Calculated properties

| formula | symmetry | case | theory | remark | result |
|---|---|---|---|---|---|
| Sr6AlInO2 | Fm-3m | - | r²SCAN | - | density of states within about 0.2 eV of the Fermi level 0.867 states/eV per atom |
| YPd | Pnma | - | PBEsol+SOC | - | density of states within about 0.2 eV of the Fermi level 0.633 states/eV per atom |
| UAgSb2 | P4/nmm | - | BEEF-vdW | - | density of states within about 0.2 eV of the Fermi level 1.484 states/eV per atom; spin polarisation near the Fermi level 89.74 %; largest spin moment on one atom 2.516 μB |
| Ni2Al3 | P63/mmc | pressure: 6 GPa | GGA-PBEsol | - | density of states within about 0.2 eV of the Fermi level 0.441 states/eV per atom |
| V2MnS4Se2 | P3m1 | - | rev-vdW-DF2 | - | density of states within about 0.2 eV of the Fermi level 0.638 states/eV per atom; spin polarisation near the Fermi level 4.79 %; largest spin moment on one atom 1.077 μB |
| fcc W | - | - | vdW-DF3-opt1 | - | density of states within about 0.2 eV of the Fermi level 1.258 states/eV per atom; mean Fermi velocity 4.982 10⁵ m/s |
| MgLaNi2Sb2 | P-3m1 | - | r²SCAN | - | density of states within about 0.2 eV of the Fermi level 0.508 states/eV per atom |
| Ag8Ge | I4/mmm | - | GGA-PBEsol | doubtful | density of states within about 0.2 eV of the Fermi level 0.245 states/eV per atom |
| Ta2SnS2Se4 | P3m1 | - | vdW-DF2 | - | density of states within about 0.2 eV of the Fermi level 0.687 states/eV per atom |
| La2OsRhSi4 | Amm2 | +2% uniaxial strain along [100] | MS0 | - | density of states within about 0.2 eV of the Fermi level 0.420 states/eV per atom |
| AgIn2LaBi2 | P-3m1 | at the lattice parameters of AgLi2LaBi2 | GGA-PBEsol | - | density of states within about 0.2 eV of the Fermi level 0.577 states/eV per atom |
| InSb | P-6m2 | at the lattice parameters of InBi | WC | - | density of states within about 0.2 eV of the Fermi level 0.575 states/eV per atom; mean Fermi velocity 8.993 10⁵ m/s |
| Hf2VSe4Te2 | Cm | - | DFT-LDA | - | density of states within about 0.2 eV of the Fermi level 0.483 states/eV per atom; spin polarisation near the Fermi level 72.79 %; largest spin moment on one atom 1.413 μB |
| Sc3Ir2Ag3 | P-62m | - | MS-B86bl | - | density of states within about 0.2 eV of the Fermi level 0.443 states/eV per atom |
| TaMoS2Se2 | R3m | - | vdW-DF-cx | - | density of states within about 0.2 eV of the Fermi level 0.440 states/eV per atom |
| Fe5CoNi | Cm | -4.5% biaxial strain parallel to (100) | GAM | - | density of states within about 0.2 eV of the Fermi level 0.778 states/eV per atom; spin polarisation near the Fermi level -65.99 %; largest spin moment on one atom 2.894 μB; energy relative to the unstrained cell 41.02 meV/atom; mean in-plane stress, positive in tension -10.75 GPa |
| Zn3Hg2S4Te | Imm2 | -1.6% biaxial strain parallel to (001) | GGA-PBEsol | - | density of states within about 0.2 eV of the Fermi level 0.037 states/eV per atom; energy relative to the unstrained cell 2.595 meV/atom; mean in-plane stress, positive in tension -1.072 GPa |
| Zr2CrAu | P4/mmm | at the lattice parameters of Zr2MoAu | r²SCAN | - | density of states within about 0.2 eV of the Fermi level 0.901 states/eV per atom; mean Fermi velocity 3.301 10⁵ m/s |
| FeCoPtNi5 | Pmm2 | - | HSEsol | - | density of states within about 0.2 eV of the Fermi level 0.330 states/eV per atom; spin polarisation near the Fermi level -46.67 %; largest spin moment on one atom 3.351 μB |
| ZrPo | P63/mmc | - | rev-vdW-DF2 | doubtful: the average over energy may be far from the value at the Fermi level itself, and can even change the other way | density of states within about 0.2 eV of the Fermi level 0.529 states/eV per atom |
| Hf4FeCu3 | P4/mmm | - | PBEsol+SOC | - | density of states within about 0.2 eV of the Fermi level 1.072 states/eV per atom; largest spin moment on one atom 0.845 μB; largest orbital moment on one atom, in size 0.023 μB |
| TiSn2Se6 | R-3 | at the lattice parameters of TiSn2S6 | OFR2 | - | density of states within about 0.2 eV of the Fermi level 0.269 states/eV per atom |
| In2BNAs2 | Imm2 | - | r²SCAN | - | density of states within about 0.2 eV of the Fermi level 0.141 states/eV per atom |
| In3Se4 | R-3m | - | optB88-vdW | - | density of states within about 0.2 eV of the Fermi level 0.164 states/eV per atom |
| CaInF6 | Fm-3m | - | BEEF-vdW | doubtful: the average over energy may be far from the value at the Fermi level itself, and can even change the other way | density of states within about 0.2 eV of the Fermi level 1.705 states/eV per atom |
| Ni5CuGa4 | P4/mmm | -2.4% biaxial strain in the (001) plane, other dimensions held | SOGGA | - | density of states within about 0.2 eV of the Fermi level 0.447 states/eV per atom; mean in-plane stress, positive in tension -10.36 GPa |
| WTa2 | P-1 | - | r²SCAN | - | density of states within about 0.2 eV of the Fermi level 0.903 states/eV per atom |
| TaNi | Pm-3m | - | optB88-vdW | - | density of states within about 0.2 eV of the Fermi level 1.372 states/eV per atom |
| HfRh5 | Cmmm | -0.5% biaxial strain in the (001) plane | r²SCAN | - | density of states within about 0.2 eV of the Fermi level 1.078 states/eV per atom; energy relative to the unstrained cell 0.833 meV/atom; mean in-plane stress, positive in tension -1.912 GPa |
| MgScTa | I4mm | - | HSE | - | density of states within about 0.2 eV of the Fermi level 0.322 states/eV per atom; mean Fermi velocity 3.939 10⁵ m/s |
| Nb2RuPt3Si4 | P-4m2 | pressure: 15 GPa | DFT-LDA | - | density of states within about 0.2 eV of the Fermi level 0.501 states/eV per atom |
| ZrSe3 | Cmcm | at the lattice parameters of TiSe3 | r²SCAN+D3(BJ) | - | density of states within about 0.2 eV of the Fermi level 0.144 states/eV per atom |